First-principles data

The reaction Zr* + CO(g) → Zr(CO)* at a top Zr atom (originally bonded to 6 F; already out on the surface, 6.4 Å from its lattice site) on fluorine-terminated m-ZrO2(-111) with a F surface density of 18.0 nm⁻² (on a reconstructed surface, cell area 1.33 nm²) was studied in ωB97M-V//r2SCAN+rVV10 (remark: not checked against measurements; a state may be metastable; the surface has many rebuilt forms, and lower ones may exist; the surface is metastable, as it has a lower form), where its energy change on ligand uptake equals -0.57 eV.
a shorted capacitor of polar (Pca21) Hf0.5Zr0.5O2 (001) on Ti-ended TiN(111) and under Ta(110) (8 cation planes thick, ordered alloy, rock-salt TiN and bcc Ta strained to fit the film, abrupt single-domain model, polarization counted from cubic fluorite, polarized away from the top interface, at the interface that the polarization points away from) was studied in r2SCAN+rVV10 (remark: not checked against measurements; the film became distorted at an interface), where its areal density of O(film)–Ta(electrode) contacts equals 22.7 per nm², its smallest interatomic separation between film-side O and electrode-side Ta equals 2.09 Å, its mean separation of film O and electrode Ta atoms in contact across the interface equals 2.22 Å, its areal density of Hf(film)–Ta(electrode) contacts equals 17.7 per nm², its smallest interatomic separation between film-side Hf and electrode-side Ta equals 2.90 Å and its mean separation of film Hf and electrode Ta atoms in contact across the interface equals 3.63 Å.
A recoiling O atom in HfO2 (monoclinic baddeleyite structure, axes a < b < c, β = 99°, bonded to 3 Hf, 192-atom cell at 0 K, kicked along [0.56 1 0.7], 55° from pointing at a bonded neighbour, on a line that passes 0.8 Å from the O atom 2.7 Å ahead, one trajectory after a recoil of 35.7 eV) was studied in r2SCAN molecular dynamics, where its PKA kinetic energy at t = 313.09 fs equals 0.22 eV and its PKA kinetic energy at t = 470.59 fs equals 0.11 eV.
a short-circuited W(110)/ZrO2(001)/W(110) capacitor with a polar Pca2_1 film (8 cation planes thick, bcc W strained to fit the film, abrupt single-domain model, polarization counted from cubic fluorite, with 1/2 F added for each outermost cation at its top interface, polarized toward the top interface, planes counted from the interface that the polarization points away from) was studied in r2SCAN+rVV10 (remark: not checked against measurements), where its DOS(E_F) of cation plane 7 equals 0.0069 per eV per cation and its DOS(E_F) of cation plane 8 equals 0.16 per eV per cation.
Within HSE06 ΔSCF on r2SCAN+rVV10 geometries, an F atom (in C4F5; bonded to C; F-C 1.39 Å; one of 4 alike) of reacted hexafluorobutadiene (split into F (on Ga) and C4F5 (on Ga and O)) on clean β-Ga2O3(010) surface (surface coverage 0.73 nm⁻²) (remark: not checked against measurements; the surface is metastable, as it has a lower form; other products may be lower) is found to have a core-level F 1s binding-energy shift (relative to F bonded to C in gaseous C4F6, a weighted mean over 6 such atoms) of -2.52 eV.
Within r²SCAN, Ti-for-Co substitution at the Σ5 (310)[001] STGB of fluorite-structured CoSi2 (with 1.12 solute atoms per square nanometre) (remark: a lower structure may exist; a lower, rearranged form isn't counted) is found to have a minimum Ti-Si internuclear distance of 2.51 Å, a minimum Ti-Co internuclear distance of 2.66 Å, a Bader-analysis charge state of the titanium solute (negative = electrons gained) of 1.32 e and an extra boundary-normal displacement of the grains compared with the clean boundary (positive = expansion) of 0.01 Å.
Within binary-encounter-Bethe (BEB) theory on G0W0 levels//ωB97X-D3(BJ), gaseous Nb(NtBu)Br (name: bromo(tert-butylimido)niobium) (remark: not checked against measurements) is found to have a maximum total EI cross section of 24.7 Å² and a peak position of the electron-impact ionization cross section of 67 eV.
Within HSE06 band edges on the r2SCAN+rVV10 line-up, a shorted capacitor of wurtzite Al0.67Sc0.33N (0001) between Mo(110) electrodes (8 cation planes thick, ordered alloy with zigzag chains of the rarer cation, bcc Mo strained to fit the film, abrupt single-domain model, with 1/3 N removed for each outermost cation at its top interface, polarized toward the top interface) (remark: this method missed its lab check) is found to have a Φ_n (P pointing away from the interface) of 1.42 eV, an n-type Schottky barrier with polarisation pointing towards the interface of 1.36 eV, a depth of the valence-band maximum below the electrode Fermi level (P away from the interface) of 2.81 eV and a p-type SBH (polarization into the interface) of 2.86 eV.
Within r2SCAN+rVV10, a C atom (bonded to 2 H and 2 C; one of 2 alike) of intact adsorbed Mg(EtCp)2 on hydroxylated α-Al2O3(0001), with 15.3 bridging OH per nm² (coverage 0.73 per nm²) (remark: partly dissociated, with a bond stretched by over 18%) is found to have a C-H bond length (min) of 1.09 Å, a largest bond length d(C–H) of 1.10 Å, a lower end of the C–C bond-length range of 1.50 Å, a longest C–C bond length of 1.53 Å and a height above the topmost non-hydrogen atom of the adsorbate-free surface of 3.8 Å.
Within r2SCAN+rVV10, a loss peak (mostly the symmetric C-H stretch of CH3 bonded to N) in the infrared difference spectrum (after less before, reacting groups only, field normal to the surface, 20 cm-1 line width) of the step O-Hf(C5H5)(NMe2)(OH)* + H2O → O-Hf(C5H5)(OH)2* + HNMe2 (earlier: HfCp(NMe2)3 binds at O-H and loses NMe2 as HNMe2, then H2O replaces the grafted group's NMe2 with OH, releasing HNMe2) on (101) surface of α-cristobalite SiO2 with 4.9 Q³ silanols/nm² (cell covering 1.6 square nanometres) (remark: such values missed their lab check in r2SCAN+rVV10; the product may have lower forms) is found to have a harm. freq. of 2947 cm-1.
Within optB88-vdW//rev-vdW-DF2, the reaction MoF6* → MoF5* + F* on Si-terminated Mo3Si(110) precovered with 14.8 H per nm² (1.35 nm² cell) (remark: the same calculation in rev-vdW-DF2 missed its lab check on clean surfaces' barriers) is found to have an E_TS − E_IS, with the adsorbed reactant as initial state of 0.36 eV.
Within rev-vdW-DF2//r2SCAN+rVV10, a neutral As atom on N's site in clean AlN(000-1) 2x2, Al adatom model (cell cross-section 1.00 nm² parallel to the surface) (remark: r2SCAN+rVV10 missed its lab check) is found to have a surface segregation energy from the fifth atomic layer to an adatom-bearing site (negative if favourable) of -3.26 eV, a threefold-site surface segregation energy relative to the fifth atomic layer (negative if favorable) of -2.63 eV and a segregation energy E_seg in the third atomic layer relative to the fifth (negative if favourable) of -1.83 eV.
Within transition-state theory on RPBE with r2SCAN+rVV10's prefactor, an isolated Mo adatom at the B-type step (triangular microfacet) on Ag(111) (remark: the same calculation in r2SCAN+rVV10 missed its lab check on barriers; the adatom is metastable, as it's lower once it enters or rearranges the surface) is found to have a hop frequency per pathway along the bottom of the step at 25 °C of 9.8e+07 s⁻¹, a hop frequency per pathway along the bottom of the step at 100 °C of 6.9e+08 s⁻¹, a hop frequency per pathway along the bottom of the step at 250 °C of 6.4e+09 s⁻¹ and a hop frequency per pathway along the bottom of the step at 400 °C of 2.2e+10 s⁻¹.
Within HSE06 on r2SCAN geometries, a Ga atom (bonded to 4 O at 1.81 to 1.89 Å) (the higher in coupling of 2 such) in amorphous In-Ga oxide (In:Ga = 1:5) (defect-free, quenched sample 4) (remark: such values missed their lab check; a learned potential made the glass) is found to have a nuclear quadrupole coupling constant C_Q of ⁷¹Ga of 19.0 MHz.
Within r²SCAN, the Ti_Al + N_i defect complex in cubic ruthenium aluminide (RuAl) [Pm-3m, cubic] (CsCl-type structure, 108-site supercell, separation 4.51 Å, 1 shared host neighbour, N with 2 Al and 4 Ru neighbours) is found to have a shortest nitrogen-aluminum distance of 1.82 Å.
La on Hf's site in HfSiO4 [I41/amd] (net spin 2 μB at charge +1 and 1 μB at charge 0) was studied in HSE06, where its donor level (+1/0) above E_v equals 0.34 eV and its donor level (+1/0) below E_c equals 6.90 eV.
Ge,Ce-codoped polar orthorhombic ZrO2 (Pca2₁) with 3.12% Ge and 3.12% Ce on the cation sites (zero stress, one Zr30GeCeO64 special quasirandom structure (SQS)) was studied in r2SCAN+rVV10 (remark: not checked against measurements), where its average high-frequency dielectric constant ε_∞ equals 5.10.
Within optB88-vdW//rev-vdW-DF2, SiH3CH3 adsorbed on Si-terminated NbSi2(10-12) precovered with 9.1 Cl per nm² (1.53 nm² of surface per periodic cell) (remark: the same calculation in rev-vdW-DF2 missed its lab check on clean surfaces; the surface itself rearranges; an adsorbed state may be short-lived; the layer has a lower arrangement that the search missed; the search may have missed a lower arrangement of the layer; may include a further rebuilding of the surface) is found to have a ΔE_ads (negative for stable adsorption) of -0.48 eV.
polar orthorhombic (Pca21) Hf0.5Zr0.5O2 with Al on 6.25% of the cation sites and H on 3.12% of the anion sites (zero external stress, one special quasi-random Hf15Zr15Al2O62H2 cell, domain-wall-free switching with interchange of the spacer and polar layers) was studied in PBEsol (remark: not checked against measurements), where its total energy change on polarization reversal with the dopant configuration frozen equals 30.8 meV per formula unit and its half the switched polarization along c equals 46.3 μC/cm2.
SiC [F-43m] (under a constant hydrostatic pressure of 8 GPa, in tension along [100], other stresses relaxed, stress and strain counted from the hydrostatic state) was studied in r²SCAN, where its interatomic distance of the most elongated Si-C neighbor pair at 12.5% strain in tension equals 1.918 Å, its interatomic distance of the most elongated Si-C neighbor pair at 15% strain in tension equals 1.933 Å, its interatomic distance of the most elongated Si-C neighbor pair at 17.5% strain in tension equals 1.948 Å, its interatomic distance of the most elongated Si-C neighbor pair at 20% strain in tension equals 1.965 Å, its interatomic distance of the most elongated Si-C neighbor pair at 22.5% strain in tension equals 1.981 Å and its interatomic distance of the most elongated Si-C neighbor pair at 25% strain in tension equals 2.000 Å.
Within HISS, a 2Si+1Ga-backed N dangling-bond trap near Si3N4 on polar-face Al0.25Ga0.75N (1.5 Å into the amorphous Si3N4 from interface 1, the metal face, (0001), of Al0.25Ga0.75N against Si3N4, total charge 0, reaction: N-H + H′2 → N-H′ + HH′) (remark: one path at one site in one model; not checked against measurements) is found to have a ΔE_IS relative to a lone neutral passivated DB and H2 gas of 0.81 eV, a ΔE_TS relative to a lone neutral passivated DB and H2 gas of 2.42 eV and an E_final − [E(isolated neutral passivated site) + E(H2, gas)] of 0.81 eV.
the reaction 31/5 Ti5Si3(s) + Si3H8(g) → 27/5 Ti5Si4(s) + 4 TiH2(s) was studied in r2SCAN+rVV10//rev-vdW-DF2 (remark: not checked against measurements), where its ΔE_rxn (electronic) equals -7.62 eV, its reaction Gibbs energy at 200 °C with all gaseous species at partial pressures of 1 bar equals -5.86 eV, its reaction Gibbs energy at 300 °C with all gaseous species at partial pressures of 1 bar equals -5.52 eV and its reaction Gibbs energy at 400 °C with all gaseous species at partial pressures of 1 bar equals -5.17 eV.
the gas-phase dissociative ionization e⁻ + GaMe2(hmds) → GaMe2⁺ + hmds + 2 e⁻ (hmds: bis(trimethylsilyl)amido) was studied in B2GP-PLYP-D3(BJ)//ωB97X-D3(BJ) (remark: not checked against measurements), where its thermodynamic threshold energy at 0 K equals 10.18 eV.
An O atom (bonded to 5 Zn; 2.97 Å from the defect) at an O vacancy (charge +2; the missing O was bonded to 1 In and 2 Zn; nearest metals Zn at 2.2 Å, In at 2.2 Å, Zn at 2.2 Å, Zn at 2.5 Å and Zn at 2.8 Å) in amorphous In-Zn oxide (In:Zn = 1:3) was studied in r²SCAN (remark: such values missed their lab check; a learned potential made the glass), where its ¹⁷O quadrupole coupling constant (C_Q) equals -1.82 MHz and its EFG tensor asymmetry equals 0.26.
Dissolved Ga in Ni2Si [Pnma] (rich limits set by the pure elements or spontaneous vacancies, ignoring other compounds) was studied in optB86b-vdW on r2SCAN geometries (remark: not checked against measurements; this route is in doubt), where its equilibrium interstitial diffusion activation energy Q in the Ni-rich limit, measured from its lowest-energy site equals 5.81 eV and its equilibrium interstitial diffusion activation energy Q in the Si-rich limit, measured from its lowest-energy site equals 4.20 eV.
The reaction Sn-O + H2O → Sn-OH + H-O of one molecule with one Sn-O bond in ZnSnO3 glass (lowest identified by screening such bonds) was studied in r2SCAN on r2SCAN+rVV10 geometries (remark: the same calculation in r2SCAN+rVV10 missed its lab check on reaction energies; a learned potential made the glass; the search is unsure in glasses with a metal; the attacked bond doesn't fully break), where its reaction energy ΔE referenced to the isolated molecule and the bare glass, negative if favorable equals -0.10 eV.
Within r2SCAN-D4/SMD//B3LYP-D4 with 12 explicit outer waters, the ligand-exchange equilibrium [Hf(OH)4(H2O)2] + C7H6O3 ⇌ [Hf(C7H4O3)(OH)2(H2O)3] + H2O in water (ligand, in any protonation state: salicylate) (remark: not checked against measurements, and ωB97M-V/SMD's mean absolute error on binding constants is 2.5 log units) is found to have a logarithmic equilibrium constant log K at 25 °C of 5.6.
cation-substituted wurtzite AlN with 12.5 Mg and 12.5 Hf atoms per 100 cation sites and the dopants filling whole columns normal to the basal plane (Al36Mg6Hf6N48 cell at zero stress, uniform ferroelectric switching through the h-BN-like structure) was studied in HSE06 on r2SCAN+rVV10 geometries (remark: not checked against measurements), where its polarization reversal barrier equals 143.9 meV per formula unit.
An ordered monolayer of the thiol C10H5F17S (R-SH → RS* + ½ H2, R = 1H,1H,2H,2H-perfluorodecyl) on bare Ti(0001) surface (1-molecule cell, 2.25 molecules/nm²) was studied in r2SCAN+rVV10 on rev-vdW-DF2 geometries (remark: not checked against measurements; r2SCAN+rVV10's magnetism here may be an artefact), where its substrate work function before coating equals 4.63 eV.
Within r2SCAN+rVV10, Re cluster with 5 atoms on Ir(111) (energetically preferred 3D or upright adsorption geometry) is found to have a shortest Re-Re distance in the cluster of 2.44 Å, a shortest interatomic distance to Ir in the surface of 2.48 Å, a net atomic charge summed over the cluster, Bader method of 1.44 e, a m_s of the cluster (Hirshfeld, net) of 0.0 μB and an E_adh (vs. isolated cluster at its as-adsorbed geometry, positive if bound) of 16.27 eV.
The F(O)-Hf(Y) complex in cubic yttrium oxide (charge -2, spin 1, on the Y site with 6 O at a mean 2.28 Å, about C1 symmetry, nucleus: Y with 6 O at 2.24 to 2.39 Å, 3.79 Å from the atom with the most spin) was studied in DD-PBE0 on HSE06 geometries (remark: hardly checked against measurements for such a metal; the orbital term is left out, and may be large; the isotropic part lacks core polarization), where its isotropic part of the ⁸⁹Y hyperfine tensor equals -11.3 MHz and its anisotropic ⁸⁹Y hyperfine parameter b (A∥ = a + 2b) equals -1.52 MHz.
SiHI2 on the Ni/Si-terminated (111) surface of NiSi at an initial Cl coverage of 6.9 atoms nm⁻² (1.16 nm² of surface per periodic cell) was studied in optB88-vdW//rev-vdW-DF2 (remark: the same calculation in rev-vdW-DF2 missed its lab check on clean surfaces), where its formation energy relative to HI(g), SiH4(g) and H2(g) equals -1.56 eV.